crystal & space group & system & method & remark & result \\
\hline
cassiterite (tin(IV) oxide) & - & $\mathrm{Ce_{Sn}}$ defect & DFT-r2SCAN & - & d$_{NN}$(Ce–O) at q = 0 2.19 Å; distance of the Ce atom from the lattice site, charge 0 0.00 Å \\
β-gallium sesquioxide & - & $\mathrm{Ce_{Ga}}$ defect, 4i lattice site, nearest-neighbour shell of 6 O atoms, mean separation 2.00 Å & DFT-r2SCAN & - & d$_{NN}$(Ce–O) at q = +1 2.16 Å; distance of the Ce atom from the lattice site, charge +1 0.22 Å \\
monoclinic HfO2 & P21/c & Ce on Hf's site & DFT-HSE06 & this charge state isn't settled & d$_{NN}$(Ce–O) at q = +2 2.11 Å; distance of the Ce atom from the lattice site, charge +2 0.20 Å; d$_{NN}$(Ce–O) at q = 0 2.13 Å; distance of the Ce atom from the lattice site, charge 0 0.06 Å; d$_{NN}$(Ce–O) at q = -1 2.21 Å; distance of the Ce atom from the lattice site, charge -1 0.09 Å \\
HfZrO4 & P21 & Ce on Zr's site, an ordered alloy & DFT-HSE06 & this charge state isn't settled & d$_{NN}$(Ce–O) at q = +2 2.09 Å; distance of the Ce atom from the lattice site, charge +2 0.16 Å; d$_{NN}$(Ce–O) at q = 0 2.10 Å; distance of the Ce atom from the lattice site, charge 0 0.09 Å; d$_{NN}$(Ce–O) at q = -1 2.21 Å; distance of the Ce atom from the lattice site, charge -1 0.11 Å \\
Si2ON2 & Cmc21 & Ce on Si's site & DD-RSH-CAM & - & d$_{NN}$(Ce–O) at q = 0 2.01 Å; distance of the Ce atom from the lattice site, charge 0 0.49 Å; d$_{NN}$(Ce–O) at q = -1 2.12 Å; distance of the Ce atom from the lattice site, charge -1 0.79 Å; d$_{NN}$(Ce–N) at q = -2 2.26 Å; distance of the Ce atom from the lattice site, charge -2 0.75 Å \\
monoclinic zirconium(IV) oxide & - & $\mathrm{Ce_{Zr}}$ defect & DFT-r2SCAN & - & d$_{NN}$(Ce–O) at q = +2 2.13 Å; distance of the Ce atom from the lattice site, charge +2 0.19 Å; d$_{NN}$(Ce–O) at q = -1 2.22 Å; distance of the Ce atom from the lattice site, charge -1 0.07 Å \\
trigonal lithium metaniobate & - & $\mathrm{Ce_{Li}}$ defect & DFT-r2SCAN & this charge state isn't settled & d$_{NN}$(Ce–O) at q = -2 2.19 Å; distance of the Ce atom from the lattice site, charge -2 0.60 Å \\
bixbyite In2O3 & Ia-3 & Ce on In's site, on the 24d site with 6 O neighbours at a mean 2.19 Å & DD-RSH-CAM & - & d$_{NN}$(Ce–O) at q = +1 2.17 Å; distance of the Ce atom from the lattice site, charge +1 0.02 Å \\